First-principles data

Crystal  Case  Functional  Remark  Result
amorphous HfO2 with 6.7 OH per nm²  reaction O-H* + HfI4 → O-HfI3* + HI at a full inhibitor layer of butylphosphonic acid (bound by BuPO3H2 + OH* → PC4H10O3* + H2O; 3.3 per nm²), 1.19 nm² cell, gas at 10 Pa  transition-state theory on r2SCAN+rVV10  not checked against measurements; from a constrained structure, not a true saddle; one patch of a glass that a learned potential made; the true top may be higher; with estimated vibrations  lg(A/s⁻¹) for the forward reaction of the adsorbed reactant, T = 250 °C 12.0; common logarithm of the forward reaction rate coefficient (per second, from the adsorbed state) at 250 °C 1.6
hydroxylated m-ZrO2(-111) with 4.5 bridging OH/nm²  reaction [C6H5N]H* + Ru(EtCp)2 → [C6H5N]Ru(EtCp)* + EtCpH (Ru(EtCp)2 = bis(ethylcyclopentadienyl)ruthenium) at a full inhibitor layer of aniline (bound by aniline + OH* → C6H6N* + H2O; 2.3 per nm²), less one molecule per cell,, surface cell area 1.33 nm², p = 10 Pa  transition-state theory on r2SCAN+rVV10  not checked against measurements; with estimated vibrations  lg(A/s⁻¹) for the forward reaction of the adsorbed reactant, T = 250 °C 12.5; common logarithm of the forward reaction rate coefficient (per second, from the adsorbed state) at 250 °C -15.3
bare NiAl(110)  reaction aniline → C6H6N* + H* (by C-H scission), 0.92 nm² cell, gas at 10 Pa  transition-state theory on r2SCAN+rVV10  this method missed its lab check on sticking probabilities; with estimated vibrations  lg(A/s⁻¹) for the forward reaction of the adsorbed reactant, T = 250 °C 12.6; common logarithm of the forward reaction rate coefficient (per second, from the adsorbed state) at 250 °C 2.9
clean Co(0001) surface  reaction CoCp2 → Co(C5H5)* + C5H5* (CoCp2 = bis(cyclopentadienyl)cobalt) at a full inhibitor layer of (dimethylamino)trimethylsilane (bound by SiMe3(NMe2) → SiC5H14N* + ½ H2; 2.0 per nm²), less one molecule per cell,, surface cell area 1.47 nm², p = 10 Pa  transition-state theory on r2SCAN+rVV10  not checked against measurements; from a constrained structure, not a true saddle; the inhibitors move aside, over an unknown barrier; with estimated vibrations  lg(A/s⁻¹) for the forward reaction of the adsorbed reactant, T = 250 °C 11.2; common logarithm of the forward reaction rate coefficient (per second, from the adsorbed state) at 250 °C 0.2
clean Ru(0001) surface  reaction Ru(dmbd)(CO)3 → Ru(dmbd)(CO)2* + CO* (Ru(dmbd)(CO)3 = tricarbonyl(2,3-dimethylbutadiene)ruthenium) at a full inhibitor layer of acetic acid (bound by AcOH → C2H3O2* + ½ H2; 7.6 per nm²), less one molecule per cell,, surface cell area 1.57 nm², p = 10 Pa  transition-state theory on r2SCAN+rVV10  not checked against measurements; a higher saddle may lie on the way; from a constrained structure, not a true saddle; the inhibitors move aside, over an unknown barrier; with estimated vibrations  lg(A/s⁻¹) for the forward reaction of the adsorbed reactant, T = 250 °C 11.7; common logarithm of the forward reaction rate coefficient (per second, from the adsorbed state) at 250 °C -6.2
NH2/NH-terminated amorphous Si3N4 (4.3 NH2/nm², 4.3 NH/nm²)  reaction [C2H3O2]* + Ru(tmm)(CO)3 → [C2H3O2]Ru(tmm)(CO)2* + CO (Ru(tmm)(CO)3 = tricarbonyl(trimethylenemethane)ruthenium) at a full inhibitor layer of acetic acid (bound by AcOH + NH2* → C2H3O2* + NH3; 4.3 per nm²), less one molecule per cell,, surface cell area 1.16 nm², p = 10 Pa  transition-state theory on r2SCAN+rVV10  not checked against measurements; an unconfirmed saddle; its edge-sharing tetrahedra may be unusually reactive; one patch of a glass that a learned potential made; the slab has a lower form; with estimated vibrations  lg(A/s⁻¹) for the forward reaction of the adsorbed reactant, T = 250 °C 13.5; common logarithm of the forward reaction rate coefficient (per second, from the adsorbed state) at 250 °C -3.3
methylated amorphous SiO2 (a model of SiOCH), with 2.8 Si-CH3 and 1.4 OH per nm²  reaction CF3COOH → O2CCF3* + H* (opening one of the surface's Si-O bonds), 1.45 nm² cell, gas at 10 Pa  transition-state theory on r2SCAN+rVV10  this method missed its lab check on sticking probabilities; one patch of a glass that a learned potential made; the slab may have a lower form; with estimated vibrations  lg(A/s⁻¹) for the forward reaction of the adsorbed reactant, T = 250 °C 12.2; common logarithm of the forward reaction rate coefficient (per second, from the adsorbed state) at 250 °C -3.3
a-Si2N2O with NH2, OH and NH surface densities of 1.7, 3.4 and 3.4 nm⁻²  reaction N-H* + Hf(NEtMe)4 → N-Hf(NEtMe)3* + HNEtMe (Hf(NEtMe)4 = tetrakis(ethylmethylamido)hafnium), surface cell area 1.18 nm², p = 10 Pa  transition-state theory on r2SCAN+rVV10  this method missed its lab check on sticking probabilities; crowded by its periodic images; its edge-sharing tetrahedra may be unusually reactive; one patch of a glass that a learned potential made; the slab has a lower form; with estimated vibrations  lg(A/s⁻¹) for the forward reaction of the adsorbed reactant, T = 250 °C 8.7; common logarithm of the forward reaction rate coefficient (per second, from the adsorbed state) at 250 °C 5.6
amorphous Ta2O5 surface with an OH density of 4.7 nm⁻²  reaction O-H* + Hf(MeCp)2Me(OMe) → O-Hf(MeCp)2Me* + MeOH (Hf(MeCp)2Me(OMe) = methoxo(methyl)bis(methylcyclopentadienyl)hafnium), surface cell area 1.27 nm², p = 10 Pa  transition-state theory on r2SCAN+rVV10  this method missed its lab check on sticking probabilities; one patch of a glass that a learned potential made; the adsorbed molecule has a nearly broken bond; the slab has a lower form; with estimated vibrations  lg(A/s⁻¹) for the forward reaction of the adsorbed reactant, T = 250 °C 13.7; common logarithm of the forward reaction rate coefficient (per second, from the adsorbed state) at 250 °C 6.7
clean W(110) surface  reaction MoCl5 → MoCl4* + Cl* at a full inhibitor layer of dichlorodimethylsilane (bound by SiMe2Cl2 → SiC2H6* + 2 Cl*; 2.0 per nm²), less one molecule per cell,, surface cell area 1.48 nm², p = 10 Pa  transition-state theory on r2SCAN+rVV10  not checked against measurements; from a constrained structure, not a true saddle; the inhibitors move aside, over an unknown barrier; with estimated vibrations  lg(A/s⁻¹) for the forward reaction of the adsorbed reactant, T = 400 °C 13.2; common logarithm of the forward reaction rate coefficient (per second, from the adsorbed state) at 400 °C 10.7
clean Cu(111) surface  reaction [C4H10N]* + Ru(EtCp)2 → EtCp* + [C4H10N]Ru(EtCp) (Ru(EtCp)2 = bis(ethylcyclopentadienyl)ruthenium) at a full inhibitor layer of butylamine (bound by BuNH2 → C4H10N* + ½ H2; 6.1 per nm²), surface cell area 1.48 nm², p = 10 Pa  transition-state theory on r2SCAN+rVV10  not checked against measurements; a surface atom is drawn up, over an unknown barrier; an inhibitor lifts off the surface, over an unknown barrier; from a constrained structure, not a true saddle; with estimated vibrations  lg(A/s⁻¹) for the forward reaction of the adsorbed reactant, T = 250 °C 13.9; common logarithm of the forward reaction rate coefficient (per second, from the adsorbed state) at 250 °C -43.6
wurtzite-type CoO(0001) surface with a bridging OH coverage of 5.7 nm⁻² (model of the native oxide of Co)  reaction Mo(NMe2)4 → Mo(NMe2)3* + NMe2* (with further changes of bonds; Mo(NMe2)4 = tetrakis(dimethylamido)molybdenum), surface cell area 1.40 nm², p = 10 Pa  transition-state theory on r2SCAN+rVV10  this method missed its lab check on sticking probabilities; an electron probably moves on adsorption; includes a rearrangement of the surface; with estimated vibrations  lg(A/s⁻¹) for the forward reaction of the adsorbed reactant, T = 250 °C 12.1; common logarithm of the forward reaction rate coefficient (per second, from the adsorbed state) at 250 °C 5.6
amorphous MoO3 with 4.1 OH/nm² (model of the native oxide on Mo)  reaction [C4H9S]* + MoCl5 → Cl* + [C4H9S]MoCl4 at a full inhibitor layer of butanethiol (bound by BuSH + OH* → C4H9S* + H2O; 4.1 per nm²), less one molecule per cell,, surface cell area 1.46 nm², p = 10 Pa  transition-state theory on r2SCAN+rVV10  not checked against measurements; one patch of a glass that a learned potential made; with estimated vibrations  lg(A/s⁻¹) for the forward reaction of the adsorbed reactant, T = 400 °C 13.2; common logarithm of the forward reaction rate coefficient (per second, from the adsorbed state) at 400 °C 7.8
clean Mo(110) surface  reaction Mo(PhEt)2 → Mo(PhEt)* + PhEt* (Mo(PhEt)2 = bis(ethylbenzene)molybdenum) at a full inhibitor layer of butylphosphonic acid (bound by BuPO3H2 → PC4H10O3* + ½ H2; 5.9 per nm²), surface cell area 1.54 nm², p = 10 Pa  transition-state theory on r2SCAN+rVV10  not checked against measurements; a structure isn't fully relaxed; a surface atom is drawn up, over an unknown barrier; from a constrained structure, not a true saddle; its electronic state is in doubt; with estimated vibrations  lg(A/s⁻¹) for the forward reaction of the adsorbed reactant, T = 250 °C 13.7; common logarithm of the forward reaction rate coefficient (per second, from the adsorbed state) at 250 °C -71.3
TiN(111) + 1 ML O (next-layer N sites) + 1/3 ML H (on O)  reaction O-[C5H13O2Si]* + HfCl4 → O-HfCl3* + [C5H13O2Si]Cl at a full inhibitor layer of trimethoxy(propyl)silane (bound by Si(nPr)(OMe)3 + H* → SiC5H13O2* + CH4O; 1.8 per nm²), surface cell area 1.62 nm², p = 10 Pa  transition-state theory on r2SCAN+rVV10  not checked against measurements; from a constrained structure, not a true saddle; with estimated vibrations  lg(A/s⁻¹) for the forward reaction of the adsorbed reactant, T = 250 °C 10.9; common logarithm of the forward reaction rate coefficient (per second, from the adsorbed state) at 250 °C -27.1
amorphous Al2O3 surface with an OH density of 7.2 nm⁻²  reaction MoCl5 → MoCl4* + Cl* at a full inhibitor layer of CF3C2H4SH (bound by CF3C2H4SH + OH* → C3H4SF3* + H2O; 2.7 per nm²), surface cell area 1.11 nm², p = 10 Pa  transition-state theory on r2SCAN+rVV10  not checked against measurements; from a constrained structure, not a true saddle; one patch of a glass that a learned potential made; the slab has a lower form; with estimated vibrations  lg(A/s⁻¹) for the forward reaction of the adsorbed reactant, T = 400 °C 13.2; common logarithm of the forward reaction rate coefficient (per second, from the adsorbed state) at 400 °C 1.2
clean Pt(111) surface  reaction Ru(tmm)(CO)3 → Ru(tmm)(CO)2* + CO* (Ru(tmm)(CO)3 = tricarbonyl(trimethylenemethane)ruthenium) at a full inhibitor layer of aniline (bound by aniline → aniline*; 1.8 per nm²), surface cell area 1.67 nm², p = 10 Pa  transition-state theory on r2SCAN+rVV10  not checked against measurements; from a constrained structure, not a true saddle; the inhibitors move aside, over an unknown barrier; the top may be a constrained point on the way into the layer; with estimated vibrations  lg(A/s⁻¹) for the forward reaction of the adsorbed reactant, T = 250 °C 12.1; common logarithm of the forward reaction rate coefficient (per second, from the adsorbed state) at 250 °C 7.4
amorphous TiO2 surface with an OH density of 4.1 nm⁻²  reaction Hf(OtBu)4 → Hf(OtBu)3* + OtBu* (Hf(OtBu)4 = tetrakis(tert-butoxo)hafnium), surface cell area 1.46 nm², p = 10 Pa  transition-state theory on r2SCAN+rVV10  this method missed its lab check on sticking probabilities; crowded by its periodic images; one patch of a glass that a learned potential made  lg(A/s⁻¹) for the forward reaction of the adsorbed reactant, T = 250 °C 13.4; common logarithm of the forward reaction rate coefficient (per second, from the adsorbed state) at 250 °C 9.0
Si(110), with one H on each top Si atom  reaction Si-H* + SiHCl3 → Si-SiHCl2* + HCl, 1.25 nm² cell, gas at 10 Pa  transition-state theory on r2SCAN+rVV10  this method missed its lab check on sticking probabilities; with estimated vibrations  lg(A/s⁻¹) for the forward reaction of the adsorbed reactant, T = 250 °C 11.9; common logarithm of the forward reaction rate coefficient (per second, from the adsorbed state) at 250 °C -12.1